Formula & Symmetry & Method & Result \\
\hline
Al$_2$RuTa & I4/mmm, tetragonal & DFT-PBEsol & elastic stiffness c13 157.0 GPa; elastic stiffness c33 206.7 GPa; elastic stiffness c44 80.31 GPa; direction-averaged ω$_p$ 5.918 eV; intraband plasma frequency ω$_p$ (E ∥ ab) 5.812 eV; Drude plasma frequency for light polarized along c 6.125 eV \\
C$_2$SiTi & R3m, rhombohedral & DFT-PBE & elastic stiffness c13 94.49 GPa; elastic stiffness c33 360.8 GPa; elastic stiffness c44 29.30 GPa; isotropic Poisson ratio (VRH) 0.331 \\
TaNbP2 & P-6m2 & DFT-r2SCAN & elastic stiffness c13 150.4 GPa; elastic stiffness c33 432.7 GPa; elastic stiffness c44 195.5 GPa; isotropic Poisson ratio (VRH) 0.241; longitudinal wave speed c$_L$ in a polycrystal 6.491 km s⁻¹; transverse acoustic velocity v$_T$ in polycrystalline form 3.791 km s⁻¹ \\
NNbTa & P3m1, trigonal & DFT-r2SCAN & elastic stiffness c13 219.8 GPa; elastic stiffness c33 421.2 GPa; elastic stiffness c44 111.5 GPa; direction-averaged ω$_p$ 6.008 eV; intraband plasma frequency ω$_p$ (E ∥ ab) 5.536 eV; Drude plasma frequency for light polarized along c 6.855 eV \\